First-principles data

Calculations on an O atom (bonded to 1 In and 3 Zn; 3.11 Å from the defect) at interstitial H (charge -1; as H on metal; nearest metals Zn at 1.6 Å, Ga at 2.2 Å, Ga at 2.6 Å, Ga at 3.0 Å and Zn at 3.1 Å) in amorphous In-Ga-Zn oxide (In:Ga:Zn = 1:1:4) with LAK on r²SCAN geometries (remark: such values missed their lab check; a learned potential made the glass; usually not the lowest form at this charge; includes a lasting rearrangement of the glass) yield a ¹⁷O NMR quadrupolar coupling parameter C_Q of -3.45 MHz.
Calculations on an O atom (neighbours Zn at 1.96 Å (which has 4 O), Zn at 1.99 Å (4 O), In at 2.17 Å (6 O), In at 2.21 Å (5 O); 2.61 Å from the defect) at interstitial H (charge -1; as H on metal; nearest metals Zn at 1.8 Å, In at 2.0 Å, Zn at 2.8 Å, Zn at 3.0 Å and In at 3.0 Å) in amorphous In-Zn oxide (In:Zn = 1:2) with r2SCAN (remark: such values missed their lab check; a learned potential made the glass; usually not the lowest form at this charge; the sign means little, as η is near 1) yield a ¹⁷O NMR quadrupolar coupling parameter C_Q of 1.60 MHz and a quadrupolar asymmetry of 0.82.
With HSE06 on r²SCAN geometries, we obtain for an O atom (bonded to 3 Ga; 2.69 Å from the defect) at interstitial H (charge -1; as H on metal; nearest metals Ga at 1.6 Å, Ga at 1.8 Å, Ga at 2.9 Å, Ga at 3.1 Å and In at 3.2 Å) in amorphous In-Ga oxide (In:Ga = 1:2) (remark: such values missed their lab check; a learned potential made the glass; usually not the lowest form at this charge; includes a lasting rearrangement of the glass) a ¹⁷O NMR quadrupolar coupling parameter C_Q of 6.18 MHz.
With HSE06 on r²SCAN geometries, we obtain for an O atom (bonded to 3 In and 1 Zn at 2.02 to 2.32 Å) in amorphous In-Ga-Zn oxide (In:Ga:Zn = 5:1:6) (defect-free, quenched sample 7) (remark: such values missed their lab check; a learned potential made the glass) a ¹⁷O NMR quadrupolar coupling parameter C_Q of 3.28 MHz.
With HSE06 on r²SCAN geometries, we obtain for an O atom (bonded to 3 Ga; 3.05 Å from the defect) at an O vacancy with one H 4.0 Å away (charge +1; as H on metal; the missing O was bonded to 3 Ga; the metals nearest to the vacant site are Ga at 1.7 Å, Ga at 2.1 Å, Ga at 2.4 Å, Ga at 3.0 Å and Ga at 3.4 Å) in a-Ga-Zn-O (cation ratio Ga:Zn = 5:1) (remark: such values missed their lab check; a learned potential made the glass; includes a lasting rearrangement of the glass) a ¹⁷O NMR quadrupolar coupling parameter C_Q of 6.53 MHz.
With r2SCAN, we obtain for an O atom (bonded to 2 In and 2 Zn; 3.28 Å from the defect) at an O vacancy holding one H (charge +1; as H on metal; the missing O was bonded to 3 In; nearest metals In at 1.9 Å, In at 2.0 Å, In at 2.1 Å, Zn at 3.5 Å and In at 3.5 Å) in amorphous In-Zn oxide (In:Zn = 5:1) (remark: such values missed their lab check; a learned potential made the glass) a ¹⁷O NMR quadrupolar coupling parameter C_Q of 2.12 MHz and a quadrupolar asymmetry of 0.76.
Calculations on an O atom (bonded to 4 Zn; 3.54 Å from the defect) at an O vacancy holding one H (charge -1; as H on metal; the missing O was bonded to 4 Zn; nearest metals Zn at 1.6 Å, Zn at 1.7 Å, Zn at 1.7 Å, Zn at 2.2 Å and Zn at 3.5 Å) in a-Ga-Zn-O (cation ratio Ga:Zn = 1:5) with HSE06 on r²SCAN geometries (remark: such values missed their lab check; a learned potential made the glass; metals trap two of the electrons, and in HSE06 such forms are almost never as stable as charge +1) yield a ¹⁷O NMR quadrupolar coupling parameter C_Q of -3.20 MHz.
With r2SCAN, we obtain for an O atom (bonded to 3 In and 1 Ga at 1.92 to 2.30 Å) in a-In-Ga-O (cation ratio In:Ga = 2:1) (melt-quench model no. 7, without defects) (remark: such values missed their lab check; a learned potential made the glass) a ¹⁷O NMR quadrupolar coupling parameter C_Q of 3.23 MHz and a quadrupolar asymmetry of 0.86.
With LAK on r²SCAN geometries, we obtain for an O atom (bonded to 2 In and 1 Zn; to 2 In and 2 Zn without the defect; 2.88 Å from the defect) at an O vacancy (charge +2; the missing O was bonded to 3 In; nearest metals In at 2.0 Å, In at 2.3 Å, Zn at 3.3 Å, In at 3.3 Å and In at 3.6 Å) in amorphous In-Zn oxide (In:Zn = 2:1) (remark: such values missed their lab check; a learned potential made the glass; the structure isn't a minimum in HSE06; includes a lasting rearrangement of the glass) a ¹⁷O NMR quadrupolar coupling parameter C_Q of 4.37 MHz.
With HSE06 on r²SCAN geometries, we obtain for an O atom (bonded to 4 Zn; 3.64 Å from the defect) at interstitial H (charge -1; as H on metal; nearest metals Zn at 1.7 Å, Zn at 1.8 Å, Zn at 2.2 Å, Zn at 2.7 Å and Zn at 2.7 Å) in amorphous In-Zn oxide (In:Zn = 1:5) (remark: such values missed their lab check; a learned potential made the glass; usually not the lowest form at this charge; the sign means little, as η is near 1) a ¹⁷O NMR quadrupolar coupling parameter C_Q of 2.27 MHz.
With LAK on r²SCAN geometries, we obtain for an O atom (bonded to 2 In and 1 Zn; 3.96 Å from the defect) at interstitial H (charge +1; as a hydroxyl; nearest metals Ga at 2.4 Å, Ga at 2.6 Å, In at 2.8 Å, In at 3.1 Å and Zn at 3.3 Å) in amorphous InGaZnO4 of low density (5.24 g/cm³) (remark: such values missed their lab check; a learned potential made the glass; includes a lasting rearrangement of the glass) a ¹⁷O NMR quadrupolar coupling parameter C_Q of 5.29 MHz.
Calculations on an O atom (bonded to 2 In, 1 Ga and 1 Zn; 3.22 Å from the defect) at an O vacancy (charge +2; the missing O was bonded to 1 Ga and 3 Zn; nearest metals Zn at 1.7 Å, Zn at 2.4 Å, Ga at 2.4 Å, Zn at 3.0 Å and Ga at 3.3 Å) in amorphous In-Ga-Zn oxide (In:Ga:Zn = 1:1:2) with LAK on r²SCAN geometries (remark: such values missed their lab check; a learned potential made the glass; includes a lasting rearrangement of the glass; the sign means little, as η is near 1) yield a ¹⁷O NMR quadrupolar coupling parameter C_Q of 1.82 MHz.